Simulation summary

Q: What does BEEF-vdW give for Mg2CdHgTe4 (space group I-4)?
A: The compression modulus is 32 GPa.

Task: estimate the rVV10 result for SnSbTe3 (space group P21/m).
Answer: compression modulus 34 GPa

Q: What does HSE12+SOC give for Cu2MgSiSeSTe2 (space group Cm)?
A: The compression modulus is 56 GPa.

Q: What does MACE-MPA-0 (machine-learned potential) give for TiRu7 (space group Fm-3m)?
A: The compression modulus is 276 GPa.

Q: What does rVV10 give for In2Ga4Te3SSe2 (space group Cm)?
A: The compression modulus is 24 GPa.

Q: What does PET-OMAD-S (machine-learned potential) give for Hf2CuAl (space group Amm2)?
A: The compression modulus is 114 GPa.

Q: What does DFT-LDA give for LiCuS (space group P-6m2)?
A: The compression modulus is 67 GPa.

Task: estimate the PET-OMAD-S (machine-learned potential) result for GaAlSb2 (space group P2/m).
Answer: compression modulus 46 GPa

Task: estimate the GGA-PBEsol result for CaInN (space group P4/nmm).
Answer: compression modulus 77 GPa

Q: What does GGA-PBEsol give for Ni3InSnSe2 (space group R-3m)?
A: The compression modulus is 90 GPa.

Q: What does GGA-PBEsol give for CuPt7Ge2 (space group Cm)?
A: The compression modulus is 212 GPa.

Task: estimate the GGA-PBEsol result for Ta3NbPd4 (space group I4/mmm).
Answer: compression modulus 226 GPa

Task: estimate the HSE06+D3(BJ) result for TaPtS3Se (space group P3m1) (remark: doubtful: the cell is unstable against strain in DFT).
Answer: compression modulus 60 GPa

Q: What does r²SCAN give for In2SnTe (space group I-42d)?
A: The compression modulus is 36 GPa.

Q: What does HSE give for Ti4MoCu3 (space group P4mm)?
A: The compression modulus is 144 GPa.

Task: estimate the GGA-PBEsol result for Ti3VCN3 (space group R3m).
Answer: compression modulus 303 GPa

Q: What does PET-OMat-S (machine-learned potential) give for CaMn2NP (space group Cmcm)?
A: The compression modulus is 131 GPa.

Task: estimate the N12 result for β-rubidium silanide.
Answer: compression modulus 10 GPa

Q: What does GGA-PBEsol give for Ti2Pt (space group I4/mmm)?
A: The compression modulus is 177 GPa.

Task: estimate the GGA-PBEsol result for Fe7Pt (space group Im-3m).
Answer: compression modulus 202 GPa

Task: estimate the GGA-PBEsol result for KSrIrH6 (space group F-43m).
Answer: compression modulus 37 GPa

Q: What does PET-MAD-S 1.6 (machine-learned potential) give for Li2CdZnSb2 (space group R3m)?
A: The compression modulus is 42 GPa.

Task: estimate the GGA-PBEsol result for ScInAlN3 (space group P-3m1).
Answer: compression modulus 213 GPa

Q: What does HSE give for CsTaF6 (space group Fm-3m)?
A: The compression modulus is 11 GPa.